We ran HSE06 hybrid DFT on rhombohedral Na1 Se2 Y1 (R-3m) and found that its computed E_g (direct) is 3.74 eV, its computed energy gap including spin-orbit interaction is 2.53 eV and its computed minimum direct band gap with spin-orbit coupling is 3.62 eV.

When orthorhombic Ni6 Sc5 Zr1 (Cmmm) is calculated with r2SCAN meta-GGA, the shear modulus G is 49.1 GPa, the E is 130 GPa, the Poisson coefficient is 0.32, the density is 5.87 g/cc, the inverse volume compressibility is 120 GPa and the A^U is 0.00.

When Pt2In14Ga3O8F15 (R-3) is calculated with r2SCAN meta-GGA, the platinum 5d occupation number per atom is 8.9, the occupied Pt 5d band center relative to the valence band maximum is -2.41 eV, the indium 5s occupation number per atom is 1.1, the occupied In 5s band center relative to the valence band maximum is -3.25 eV, the indium 5p occupation number per atom is 0.9 and the occupied In 5p band center relative to the valence band maximum is -3.10 eV.

We ran r2SCAN meta-GGA on orthorhombic Mo3 Pd1 Ti4 (Pmmm) and found that its V_zz(Pd) is 8.81 ×10²¹ V/m², its EFG asymmetry (Pd) is 0.39, its size of the Pd NMR quadrupolar coupling C_Q is 141 MHz and its highest NQR transition frequency for Pd is 41.0 MHz.

When hexagonal Al1 C1 Cr1 V1 (P6_3mc) is calculated with r2SCAN meta-GGA, the density of states at the Fermi level is 0.50 per eV per atom.

When monoclinic Ba2 P4 Sr1 Zn2 (C2/m) is calculated with r2SCAN+rVV10, the elastic tensor component C46 is 11.6 GPa.

When monoclinic C11H12Cl4CuN2 (C2/c) is calculated with r2SCAN+rVV10, the atomic volume is 11.4 Å3/atom.

When rhombohedral B6 Co12 Hf1 (R-3m) is calculated with r2SCAN meta-GGA, the computed energy gap including spin-orbit interaction is 0.00 eV.

We ran r2SCAN meta-GGA on tetragonal N4 P1 Tb1 Zn2 (I-42m) and found that its V_zz(N) is -2.84 ×10²¹ V/m², its EFG asymmetry (N) is 0.75, its size of the N NMR quadrupolar coupling C_Q is 1.41 MHz and its highest NQR transition frequency for N is 1.32 MHz.

When rhombohedral C1 S4 Sc8 Se3 (R-3m) is calculated with r2SCAN meta-GGA, the mean atoms-in-molecules (AIM) charge on Sc is 1.64 e, the mean atoms-in-molecules (AIM) charge on C is -2.38 e, the mean atoms-in-molecules (AIM) charge on Se is -1.45 e and the mean atoms-in-molecules (AIM) charge on S is -1.60 e.

We ran r2SCAN+U+rVV10 on monoclinic B2 Mn1 O6 Sn2 (C2/m) and found that its shear modulus G is 19.5 GPa, its E is 49.7 GPa, its Poisson coefficient is 0.27, its density is 4.71 g/cc, its inverse volume compressibility is 32.3 GPa and its A^U is 2.6.

We ran r2SCAN+rVV10 on monoclinic F6 Hg3 Os1 (C2/m) and found that its density of states at the Fermi level with spin-orbit coupling is 0.10 per eV per atom.

When monoclinic Al4 Si2 Sr3 (C2/m) is calculated with r2SCAN meta-GGA, the elastic tensor component C11 is 87.4 GPa, the elastic tensor component C12 is 24.6 GPa, the elastic tensor component C13 is 26.0 GPa, the elastic tensor component C22 is 133 GPa, the elastic tensor component C23 is 30.1 GPa and the elastic tensor component C33 is 104 GPa.

When triclinic C10H18O10Sr (P-1) is calculated with r2SCAN+rVV10, the E above hull is 88 meV atom⁻¹, the cohesive energy is 4.68 eV per atom and the density is 1.84 g/cc.

We ran r2SCAN meta-GGA on Ca3NTe (Pm-3m) and found that its Im ε_inter at ħω = 3 eV is 3.3 and its Im ε_inter at ħω = 5 eV is 9.0.

We ran r2SCAN with spin–orbit coupling on tetragonal Cs3 Pa1 S8 (I-42m) and found that its magnitude of the valence-band spin splitting is 0.00 meV, its conduction-electron spin splitting is 11 meV and its CB spin-splitting coefficient α is 0.06 eV Å.

We ran r2SCAN meta-GGA on Sr2Mg7 (R-3m) and found that its spectral width of the indefinite-permittivity range is 0.00 eV and its ⟨ε_2^inter⟩ (800–2500 nm) is 39.

We ran r2SCAN meta-GGA on orthorhombic Ga1 Ge1 Sc1 Zn1 (Pmmm) and found that its atomic volume is 16.8 Å3/atom.

We ran r2SCAN+rVV10 on monoclinic C12H10Cl2N2 (P2_1/c) and found that its size of the Cl NMR quadrupolar coupling C_Q is 67.9 MHz and its highest NQR transition frequency for Cl is 34.0 MHz.

When monoclinic Ba1 N1 Nb3 O7 (Cm) is calculated with r2SCAN meta-GGA, the nitrogen 2p occupation number per atom is 4.2 and the occupied N 2p band center relative to the valence band maximum is -1.49 eV.

When Sc4GeSeS2 (P2/m) is calculated with r2SCAN meta-GGA, the density of states at the Fermi level is 0.36 per eV per atom.

When orthorhombic Ag2 Er1 S4 Tb1 (Cmm2) is calculated with r2SCAN meta-GGA, the closest Ag–S contact distance is 2.59 Å, the closest Er–S contact distance is 2.73 Å and the closest Tb–S contact distance is 2.76 Å.

When Cs3Ca2USe6 (C2/m) is calculated with r2SCAN+rVV10, the electron effective mass m_e* along the b direction is 4.1 m0, the effective mass of electrons along the crystallographic a axis is 8.4 m0 and the electron effective mass perpendicular to the ab plane is 34 m0.

We ran r2SCAN+U+rVV10 on trigonal Ag1 Cl2 Fe2 I6 (P-3) and found that its partial DOS of Ag 4d states at E_F per eV and Ag atom is 0.59, its partial DOS of Fe 3d states at E_F per eV and Fe atom is 0.035, its partial DOS of I 5p states at E_F per eV and I atom is 0.58 and its partial DOS of Cl 3p states at E_F per eV and Cl atom is 0.096.

When orthorhombic Cu5 Mn1 Sc6 (Immm) is calculated with r2SCAN meta-GGA, the scandium 3d occupation number per atom is 2.0, the occupied Sc 3d band centre relative to E_F is -1.84 eV, the manganese 3d occupation number per atom is 5.5, the occupied Mn 3d band centre relative to E_F is -3.53 eV, the copper 3d occupation number per atom is 9.7 and the occupied Cu 3d band centre relative to E_F is -3.35 eV.

We ran r2SCAN meta-GGA on Sc6P5Cl (C2/m) and found that its perceptual lightness L* is 66, its colour parameter a* is 0.00, its CIELAB b* is -3 and its chroma C* is 3.

We ran r2SCAN meta-GGA on tetragonal Nb1 Pd9 Sn2 (P4/mmm) and found that its V_zz(Nb) is 1.21 ×10²¹ V/m², its EFG asymmetry (Nb) is 0.00, its size of the Nb NMR quadrupolar coupling C_Q is 9.35 MHz and its highest NQR transition frequency for Nb is 1.56 MHz.

When orthorhombic Ba2 Cu1 S5 U1 (Cmc2_1) is calculated with r2SCAN+rVV10, the E above hull is 7 meV atom⁻¹, the cohesive energy is 5.15 eV per atom, the density is 5.36 g/cc and the DFT+SOC formation energy is -1.830 eV per atom.

When tetragonal Fr2KCmF6 (I4/m) is calculated with r2SCAN meta-GGA, the absolute local spin moment on curium including SOC is 6.18 μB and the total spin magnetization with SOC is 6.83 μB per formula unit.

When monoclinic Cl4 S1 Y2 (C2/c) is calculated with HSE06 hybrid DFT, the computed band gap E_g is 4.59 eV.

We ran r2SCAN+rVV10 on monoclinic K3 Pr1 Te6 Y2 (C2/m) and found that its energy separation between the two highest valence bands is 0.00 eV.

We ran GW (G₀W₀@HSE06) on orthorhombic Cd1 Hg2 Se1 Te2 (Cmc2_1) and found that its computed band gap E_g is 0.57 eV.